{"compound": "homogeneous gas-phase protolytic reaction between WH2(O)Cl2 and H2 producing WH3(O)Cl and HCl", "method": "r2SCAN-D4//ωB97X-D3(BJ) (ωB97X-V for some structures)", "remark": "the same calculation in ωB97M-V missed its lab check on activation energies; the saddle lies below the separated products", "singlet TS enthalpy relative to isolated reactants (T = 298 K) [kJ/mol]": 101.3}
{"compound": "initially bare Au(111), after adsorbing 6.9 O per nm²", "system": "0.87 nm² cell", "method": "r2SCAN+rVV10", "remark": "a rebuilt layer, which a real surface needn't reach", "mean net atomic charge (Bader) before modification, surface Au that gains 1 added O neighbors [e]": -0.03, "Q_Bader (mean, after modification) of surface Au bonded to 1 added O [e]": 0.25, "d_bb(Au–Au), mean over intact back bonds, before modification, surface Au bonded to 1 added O [Å]": 2.907, "mean bond distance from surface Au carrying 1 added O to its back-bonded Au neighbors, intact bonds, after modification [Å]": 2.912}
{"compound": "(001) surface of SnF4", "system": "reaction Sn* + F* + Hdmae(g) → Sn(dmae)* + HF(g) (dmae = 2-dimethylaminoethoxide) at a top Sn atom (originally bonded to 6 F), 1.65 nm² cell", "method": "r2SCAN+rVV10", "remark": "not checked against measurements", "reaction energy of the ligand's uptake [eV]": -1.44}
{"compound": "theta-Al2O3", "system": "nitrogen-hafnium pair (N_O–Hf_Al), charge -1, spin 1/2, on the Al site with 6 O at a mean 1.93 Å and the O site with 4 Al at a mean 1.93 Å, about Cs symmetry, nucleus: Al with 4 O at 1.75 to 1.80 Å, 2.98 Å from the atom with the most spin, mean of 2 alike", "method": "DD-PBE0 on HSE06 geometries", "remark": "the isotropic part lacks core polarization", "a_iso(²⁷Al) [MHz]": 29.4, "²⁷Al dipolar hyperfine coupling b (A_∥ = a_iso + 2b) [MHz]": 7.77}